According to r²SCAN, Tc7Ni (P-6m2) has a mean atomic volume of 13.7 Å3/atom.
According to r2SCAN+rVV10, Na4AgAu (P4/mcc) has a mean atomic volume of 25.2 Å3/atom.
At the r2SCAN+U level, LiCuO2 (I4/m) shows a net magnetization of 0.00 μB/atom.
At the Boltzmann equation in r2SCAN level, PtSnO4 (Pnma) (temperature: 300) shows an average lattice thermal conductivity at room temperature from the Boltzmann transport equation with r2SCAN of 28.85 W/m·K, a mean relative phonon linewidth at room temperature (r2SCAN) of 0.6 % and a fractional contribution of intermode tunnelling to κ_ph at room temperature from the phonon Boltzmann equation in r2SCAN of 2.00 %.
According to DD-RSH-CAM with spin-orbit coupling, Ca4Sb2S (I-42d) has a calculated band gap of 1.74 eV.
According to optB86b-vdW, HfBeSi (Pmmm) has a calculated band gap of 0.00 eV.
According to r²SCAN, PtCu7 (Fm-3m) has a net magnetization of 0.00 μB/atom.
According to r²SCAN, the (11-23) surface of Fe4CoNi2 (R-3m) has a surface energy γ of 2.50 J m⁻².
According to r2SCAN+U, NbV3O10 (P4) (temperature: 300) has a lattice thermal conductivity along the most conductive direction at room temperature (BTE, r2SCAN+U) of 4.71 W/m·K, an average κ_L at room temperature without isotope scattering (r2SCAN+U, phonon BTE) of 3.77 W/m·K, a relative weight of four-phonon processes in the scattering of heat-conducting phonons at room temperature (r2SCAN+U Boltzmann transport) of 10.0 %, a r2SCAN+U BTE phonon MFP at 50% thermal conductivity accumulation at room temperature of 18.0 nm, an a-axis lattice thermal conductivity κ_lat at room temperature (r2SCAN+U, phonon BTE) of 4.71 W/m·K and a r2SCAN+U phonon thermal conductivity in the b direction at room temperature from the Boltzmann transport equation of 4.71 W/m·K.
According to r²SCAN, the KGa4AlSnP6 (11-20) surface (P3m1) has a surface energy γ of 0.87 J m⁻².
At the r²SCAN level, In4O (P-3m1) shows a net magnetization of 0.00 μB/atom.
At the r2SCAN+rVV10 level, full-Heusler Fe2TiGe (Fm-3m) shows a formation energy per atom of -0.32 eV per atom.
At the r²SCAN level, BaAgInTe2 (R3m) shows a mean atomic volume of 36.5 Å3/atom.
According to r²SCAN, YAlF6 (Fm-3m) has a formation energy per atom of -4.13 eV per atom.
According to r²SCAN, K4Zn7Sn6Sb10 (R3m) has a lattice contribution to the thermal conductivity along a at room temperature (Boltzmann transport, r2SCAN functional) of 0.93 W/m·K, a lattice thermal conductivity along the b axis at room temperature (BTE, r2SCAN) of 0.93 W/m·K, a r2SCAN BTE lattice thermal conductivity along c at room temperature of 0.94 W/m·K, a mean free path above which phonons carry half of the heat at room temperature (Boltzmann transport, r²SCAN) of 45.9 nm, a r2SCAN-BTE orientationally averaged lattice thermal conductivity at room temperature in the isotopically pure limit of 0.94 W/m·K and a 4-phonon to total scattering rate ratio for heat-carrying modes (phonon BTE, r2SCAN, 300 K) of 17.0 %.
At the r2SCAN+rVV10 level, the (001) surface of GeIrSe (P21/c) shows an E_vac − E_F of 5.18 eV.